Calculated properties

Within r²SCAN+U shifted to the HSE06 gap, FeO4Ta [P2/c] is found to have a refractive index at long wavelengths of 2.24, an electronic permittivity of 5.03, a refractive index at 589 nm of 2.33, a birefringence at long wavelengths of 0.092, a birefringence at 589 nm of 0.110 and a Abbe number of 19. AcH(CN2) [P21/m] was studied in r²SCAN shifted to the HSE06 gap, where its refractive index at long wavelengths equals 2.07, its electronic permittivity equals 4.29, its refractive index at 589 nm equals 2.13, its birefringence at long wavelengths equals 0.543, its birefringence at 589 nm equals 0.599 and its Abbe number equals 27. Within r²SCAN shifted to the HSE06 gap, Ba4O15Sn5Sr [P4/mmm] is found to have a refractive index at long wavelengths of 1.98, an electronic permittivity of 3.92, a refractive index at 589 nm of 2.03, a birefringence at long wavelengths of 0.000, a birefringence at 589 nm of 0.000 and a Abbe number of 24. Within r²SCAN+rVV10 shifted to the HSE06 gap, C18H18Br2O10 [P-1] is found to have a refractive index at long wavelengths of 1.77, an electronic permittivity of 3.15, a refractive index at 589 nm of 1.83, a birefringence at long wavelengths of 0.478, a birefringence at 589 nm of 0.561 and a Abbe number of 17. Na3La5Cl18 [P-6] was studied in r²SCAN+rVV10 shifted to the HSE06 gap, where its refractive index at long wavelengths equals 1.84, its electronic permittivity equals 3.38, its refractive index at 589 nm equals 1.87, its birefringence at long wavelengths equals 0.024, its birefringence at 589 nm equals 0.026 and its Abbe number equals 41. Within r²SCAN+rVV10 shifted to the HSE06 gap, Ag2Se4SiSr [I222] is found to have a refractive index at long wavelengths of 2.60, an electronic permittivity of 6.75, a refractive index at 589 nm of 2.84, a birefringence at long wavelengths of 0.213, a birefringence at 589 nm of 0.307 and an onset of direct absorption at 1 per μm of 2.35 eV. K3LaTb2Se6 [C2/m] was studied in r²SCAN+rVV10 shifted to the HSE06 gap, where its refractive index at long wavelengths equals 2.27, its electronic permittivity equals 5.16, its refractive index at 589 nm equals 2.42, its birefringence at long wavelengths equals 0.128, its birefringence at 589 nm equals 0.175 and its Abbe number equals 11. KGaH2 [Pnma] was studied in r²SCAN shifted to the HSE06 gap, where its refractive index at long wavelengths equals 2.19, its electronic permittivity equals 4.80, its refractive index at 589 nm equals 2.67, its birefringence at long wavelengths equals 0.671, its birefringence at 589 nm equals 1.604 and its onset of direct absorption at 1 per μm equals 2.36 eV. Within r²SCAN+rVV10 shifted to the HSE06 gap, Cl9K3Mg2Sr [P-3m1] is found to have a refractive index at long wavelengths of 1.62, an electronic permittivity of 2.63, a refractive index at 589 nm of 1.64, a birefringence at long wavelengths of 0.010, a birefringence at 589 nm of 0.011 and a Abbe number of 49. AgAlF6Na [P42nm] was studied in r²SCAN shifted to the HSE06 gap, where its refractive index at long wavelengths equals 1.56, its electronic permittivity equals 2.43, its refractive index at 589 nm equals 1.62, its birefringence at long wavelengths equals 0.074, its birefringence at 589 nm equals 0.119 and its onset of direct absorption at 1 per μm equals 2.51 eV. Cs2Mg2S3 [C2/m] was studied in r²SCAN+rVV10 shifted to the HSE06 gap, where its refractive index at long wavelengths equals 1.94, its electronic permittivity equals 3.75, its refractive index at 589 nm equals 2.00, its birefringence at long wavelengths equals 0.024, its birefringence at 589 nm equals 0.023 and its Abbe number equals 22. F6LiRb2Yb [Fm-3m] was studied in r²SCAN shifted to the HSE06 gap, where its refractive index at long wavelengths equals 1.41, its electronic permittivity equals 1.99, its refractive index at 589 nm equals 1.41, its Abbe number equals 170, its onset of direct absorption at 1 per μm equals 6.69 eV and its theoretical onset above band gap equals 0.04 eV. F6HgSi [R-3] was studied in r²SCAN shifted to the HSE06 gap, where its refractive index at long wavelengths equals 1.52, its electronic permittivity equals 2.30, its refractive index at 589 nm equals 1.53, its birefringence at long wavelengths equals 0.001, its birefringence at 589 nm equals 0.001 and its Abbe number equals 64. Within r²SCAN+rVV10 shifted to the HSE06 gap, Ce2K2MgSe6 [C2/m] is found to have a refractive index at long wavelengths of 2.42, an electronic permittivity of 5.87, a refractive index at 589 nm of 2.97, a birefringence at long wavelengths of 0.318, a birefringence at 589 nm of 0.756 and an onset of direct absorption at 1 per μm of 2.18 eV. Within r²SCAN+rVV10 shifted to the HSE06 gap, C10H6Br4Cl2CuN2 [C2/c] is found to have a refractive index at long wavelengths of 1.84, an electronic permittivity of 3.39, a refractive index at 589 nm of 1.89, a birefringence at long wavelengths of 0.184, a birefringence at 589 nm of 0.189 and a Abbe number of 19. Within r²SCAN+rVV10 shifted to the HSE06 gap, Cl8HfKNa2 [P2/m] is found to have a refractive index at long wavelengths of 2.24, an electronic permittivity of 5.00, a birefringence at long wavelengths of 1.387, a birefringence at 589 nm of 0.738, an onset of direct absorption at 1 per μm of 1.71 eV and a theoretical onset above band gap of 0.00 eV. FeMoO4 [C2] was studied in r²SCAN+U shifted to the HSE06 gap, where its refractive index at long wavelengths equals 2.35, its electronic permittivity equals 5.55, its refractive index at 589 nm equals 2.66, its birefringence at long wavelengths equals 0.189, its birefringence at 589 nm equals 0.642 and its onset of direct absorption at 1 per μm equals 1.59 eV. Cs2I5Sb [I4mm] was studied in r²SCAN+rVV10 shifted to the HSE06 gap, where its refractive index at long wavelengths equals 2.12, its electronic permittivity equals 4.50, its refractive index at 589 nm equals 2.30, its birefringence at long wavelengths equals 0.239, its birefringence at 589 nm equals 0.357 and its Abbe number equals 6.2. Ra2CaWO6 [Fm-3m] was studied in r²SCAN shifted to the HSE06 gap, where its refractive index at long wavelengths equals 2.06, its electronic permittivity equals 4.25, its refractive index at 589 nm equals 2.11, its Abbe number equals 29, its onset of direct absorption at 1 per μm equals 4.70 eV and its theoretical onset above band gap equals 0.43 eV. Within r²SCAN+rVV10 shifted to the HSE06 gap, C12H16Cu2N8 [Fdd2] is found to have a refractive index at long wavelengths of 1.72, an electronic permittivity of 2.95, a refractive index at 589 nm of 1.75, a birefringence at long wavelengths of 0.125, a birefringence at 589 nm of 0.136 and a Abbe number of 31. CrF4 [C2/c] was studied in r²SCAN+U+rVV10 shifted to the HSE06 gap, where its refractive index at long wavelengths equals 1.72, its electronic permittivity equals 2.96, its refractive index at 589 nm equals 1.76, its birefringence at long wavelengths equals 0.177, its birefringence at 589 nm equals 0.202 and its Abbe number equals 24. Within r²SCAN+U shifted to the HSE06 gap, CrSbO5 [C2/c] is found to have a refractive index at long wavelengths of 2.07, an electronic permittivity of 4.27, a refractive index at 589 nm of 2.18, a birefringence at long wavelengths of 0.128, a birefringence at 589 nm of 0.173 and an onset of direct absorption at 1 per μm of 2.56 eV. Within r²SCAN shifted to the HSE06 gap, Li4Np3S8Y [R-3m] is found to have a refractive index at long wavelengths of 2.71, an electronic permittivity of 7.32, a refractive index at 589 nm of 2.85, a birefringence at long wavelengths of 0.552, a birefringence at 589 nm of 0.614 and an onset of direct absorption at 1 per μm of 1.07 eV. Cr2O8PaSr [I-4m2] was studied in r²SCAN+U shifted to the HSE06 gap, where its refractive index at long wavelengths equals 2.14, its electronic permittivity equals 4.60, its refractive index at 589 nm equals 2.24, its birefringence at long wavelengths equals 0.150, its birefringence at 589 nm equals 0.163 and its onset of direct absorption at 1 per μm equals 3.34 eV. C6H6NNaO3S [P21/c] was studied in r²SCAN+rVV10 shifted to the HSE06 gap, where its refractive index at long wavelengths equals 1.72, its electronic permittivity equals 2.94, its refractive index at 589 nm equals 1.76, its birefringence at long wavelengths equals 0.140, its birefringence at 589 nm equals 0.160 and its Abbe number equals 23. Ag2Br5Sb [Cm] was studied in r²SCAN+rVV10 shifted to the HSE06 gap, where its refractive index at long wavelengths equals 2.10, its electronic permittivity equals 4.41, its refractive index at 589 nm equals 2.20, its birefringence at long wavelengths equals 0.123, its birefringence at 589 nm equals 0.153 and its Abbe number equals 14. Within r²SCAN+U shifted to the HSE06 gap, CrLi2O3 [C2/c] is found to have a refractive index at long wavelengths of 1.93, an electronic permittivity of 3.73, a refractive index at 589 nm of 1.98, a birefringence at long wavelengths of 0.199, a birefringence at 589 nm of 0.220 and a Abbe number of 26. MgTcBr6 [P-31m] was studied in r²SCAN+rVV10 shifted to the HSE06 gap, where its refractive index at long wavelengths equals 2.14, its electronic permittivity equals 4.57, its refractive index at 589 nm equals 2.31, its birefringence at long wavelengths equals 0.092, its birefringence at 589 nm equals 0.117 and its onset of direct absorption at 1 per μm equals 2.67 eV. Within r²SCAN shifted to the HSE06 gap, CrS6Sc3 [R-3] is found to have a refractive index at long wavelengths of 2.80, an electronic permittivity of 7.85, a refractive index at 589 nm of 3.47, a birefringence at long wavelengths of 0.024, a birefringence at 589 nm of 0.225 and an onset of direct absorption at 1 per μm of 1.98 eV. Within r²SCAN+U shifted to the HSE06 gap, CrFrO7V2 [P2/c] is found to have a refractive index at long wavelengths of 2.13, an electronic permittivity of 4.55, a refractive index at 589 nm of 2.21, a birefringence at long wavelengths of 0.169, a birefringence at 589 nm of 0.199 and a Abbe number of 18. NdRb3Se6Tm2 [C2/m] was studied in r²SCAN+rVV10 shifted to the HSE06 gap, where its refractive index at long wavelengths equals 2.27, its electronic permittivity equals 5.13, its refractive index at 589 nm equals 2.41, its birefringence at long wavelengths equals 0.108, its birefringence at 589 nm equals 0.150 and its Abbe number equals 11. Within r²SCAN shifted to the HSE06 gap, yttrium francisite (ClCu3O8Se2Y) is found to have a refractive index at long wavelengths of 1.94, an electronic permittivity of 3.75, a refractive index at 589 nm of 1.99, a birefringence at long wavelengths of 0.067, a birefringence at 589 nm of 0.078 and a Abbe number of 25.